GGA-PBEsol gives TaWN2 (space group P3m1) a density of states within about 0.4 eV of the Fermi energy of 0.596 states/eV per atom.

GGA-PBEsol predicts that Li substituting for Pd in kotulskite (PdTe) (space group P63/mmc) (1 in 16) has a density of states within about 0.4 eV of the Fermi energy of 0.497 states/eV per atom.

r²SCAN predicts that a neutral Ni vacancy (12-fold site) in Ni2Si (space group Pmmn) (36-atom cell) has a density of states within about 0.4 eV of the Fermi energy of 0.423 states/eV per atom.

HSE predicts that GaPd3Sr2Ge4 (space group C222) has a density of states within about 0.4 eV of the Fermi energy of 0.349 states/eV per atom.

r²SCAN gives neutral C at an interstitial site (C_i) in InNiSc2 (space group P4/mmm) (supercell size: 32 atoms) a density of states within about 0.4 eV of the Fermi energy of 0.527 states/eV per atom.

HSE predicts that a neutral Si vacancy (site 2 of 3) in La2Rh3ZnSi4 (space group P-4m2) (40-atom cell) has a density of states within about 0.4 eV of the Fermi energy of 0.495 states/eV per atom.

GGA-PBEsol gives Pd substituting for Au in Zr2AuAl2 (space group C2/m) (16.7% Pd) a density of states within about 0.4 eV of the Fermi energy of 0.654 states/eV per atom.

r²SCAN+rVV10 gives Ag3MgCa2 (space group P-3m1) a density of states within about 0.4 eV of the Fermi energy of 0.481 states/eV per atom.

DFT-LDA gives Ni6FeGe (space group P4/mmm) a density of states within about 0.4 eV of the Fermi energy of 0.796 states/eV per atom, a spin polarization near the Fermi level of -36.29 % and a largest atomic spin magnetic moment of 3.046 μB.

GGA-PBEsol predicts that HgSbAs (space group P3m1) (remark: doubtful) has a density of states within about 0.4 eV of the Fermi energy of 0.317 states/eV per atom.

r²SCAN+D3(BJ) predicts that NbTi4C4 (space group I4/m) has a density of states within about 0.4 eV of the Fermi energy of 0.361 states/eV per atom.

optB88-vdW predicts that L12 Rh3Ta has a density of states within about 0.4 eV of the Fermi energy of 0.636 states/eV per atom.

GGA-PBEsol predicts that Si at the Sb position (SiSb) in La3Sb (space group Pm-3m) (1/8 substitution) has a density of states within about 0.4 eV of the Fermi energy of 1.129 states/eV per atom.

HSE gives Re at the W position (ReW) in Al5W (space group P6_322) (with 25% rhenium) a density of states within about 0.4 eV of the Fermi energy of 0.165 states/eV per atom.

r²SCAN gives S at the O position (SO) in RuSrBa2O6 (space group R-3) (1/18 substitution) (remark: not the ground state) a density of states within about 0.4 eV of the Fermi energy of 0.363 states/eV per atom, a spin polarization near the Fermi level of 89.17 %, a cell spin magnetic moment of 5.997 μB and a largest atomic spin magnetic moment of 1.465 μB.

r²SCAN predicts that Sn at the Ga position (SnGa) (site 3 of 3) in Ga4PdPt3Ba2 (space group C222) (1/12 substitution) has a density of states within about 0.4 eV of the Fermi energy of 0.512 states/eV per atom.

r²SCAN gives the neutral Si vacancy (VSi) (site 2 of 3) in Pd3IrSc2Si4 (space group P-4m2) (supercell size: 40 atoms) a density of states within about 0.4 eV of the Fermi energy of 0.428 states/eV per atom.

r²SCAN gives SnAg4Sc5 (space group P4/mmm) a density of states within about 0.4 eV of the Fermi energy of 0.869 states/eV per atom.

HSE gives vanadium at the Ta position in Mo3W2Ta (space group P4/mmm) (1/4 substitution) a density of states within about 0.4 eV of the Fermi energy of 0.390 states/eV per atom.

r²SCAN gives Cr at the Y position (CrY) in YB6 (space group Pm-3m) (1/4 substitution) a density of states within about 0.4 eV of the Fermi energy of 0.119 states/eV per atom, a spin polarization near the Fermi level of -0.41 %, a cell spin magnetic moment of 4.354 μB and a largest atomic spin magnetic moment of 4.000 μB.

GGA-PBEsol predicts that CuAg2Mg4 (space group R-3m) has a density of states within about 0.4 eV of the Fermi energy of 0.330 states/eV per atom.

HISS gives Pt3Ni3CoFe (space group C2/m) a density of states within about 0.4 eV of the Fermi energy of 0.220 states/eV per atom, a spin polarization near the Fermi level of -14.71 % and a largest atomic spin magnetic moment of 3.650 μB.

r²SCAN predicts that InFe2Ba3O9 (space group P-3m1) has a density of states within about 0.4 eV of the Fermi energy of 0.153 states/eV per atom, a spin polarization near the Fermi level of 52.43 % and a largest atomic spin magnetic moment of 3.027 μB.

r²SCAN+SOC predicts that InZnRhSr (space group R3m) (remark: doubtful: the average over energy may be far from the value at the Fermi level itself, and can even change the other way) has a density of states within about 0.4 eV of the Fermi energy of 0.519 states/eV per atom.